DFT results

β-trisilicon tetranitride, Re incorporated on the Si sublattice, net magnetization 1 μB (q = -2), 0 μB (q = -3)
functional: r²SCAN
remark: one charge is never the lowest (negative U)
ΔQ (-2/-3): 2.17 amu^½ Å
peak atomic displacement for the -2/-3 charge-state pair: 0.14 Å

diamond cubic elemental silicon, substitutional Re atom, net magnetization 2 μB (q = +1), 1 μB (q = 0)
functional: HISS
ΔQ (+1/0): 0.63 amu^½ Å
peak atomic displacement for the +1/0 charge-state pair: 0.04 Å

wurtzite GaN (P63mc), Si on N's site, net spin 1 μB at charge +2 and 2 μB at charge +1, in a metastable form at charge +2
functional: HISS
remark: one charge is never the lowest (negative U); the same atoms are lower as another defect
ΔQ (+2/+1): 1.83 amu^½ Å
peak atomic displacement for the +2/+1 charge-state pair: 0.15 Å

4H-carborundum, Be incorporated on the Si sublattice, h configuration on the Si sublattice, M(q = -1) = 1 μ_B, M(q = -2) = 0 μ_B
functional: HISS
ΔQ (-1/-2): 1.31 amu^½ Å
peak atomic displacement for the -1/-2 charge-state pair: 0.29 Å

monoclinic hafnium(IV) oxide (P2$_1$/c), interstitial Au atom, net magnetization 1 μB (q = 0), 0 μB (q = -1)
functional: DD-r2SCAN
remark: one charge is never the lowest (negative U)
ΔQ (0/-1): 9.83 amu^½ Å
peak atomic displacement for the 0/-1 charge-state pair: 1.03 Å

quartz (silicon(IV) oxide) (P3$_2$21), Al incorporated on the Si sublattice, net magnetization 2 μB (q = +1), 1 μB (q = 0)
functional: DD-r2SCAN
ΔQ (+1/0): 2.22 amu^½ Å
peak atomic displacement for the +1/0 charge-state pair: 0.19 Å

indium gallium zinc oxide (InGaZnO$_4$) (P2/m), Pt incorporated on the Ga sublattice, ordered-cation model, N↑ − N↓ equivalent to 1 μB at q = +2 and 0 μB at q = +1
functional: HISS
ΔQ (+2/+1): 2.96 amu^½ Å
peak atomic displacement for the +2/+1 charge-state pair: 0.13 Å